At the DFT (r2SCAN) level, the C_i defect in iridium oxide (IrO2) (space group #136) (kick-out configuration with C on the O site, in equilibrium with 1 bar CH4 and 1 bar H2, provided no compound precipitates) (remark: not checked against measurements) shows a log₁₀ solubility of C (C/host atomic ratio) at 100 °C of -61.2, a log₁₀ solubility of C (C/host atomic ratio) at 400 °C of -31.5 and a log₁₀ solubility of C (C/host atomic ratio) at 800 °C of -17.5.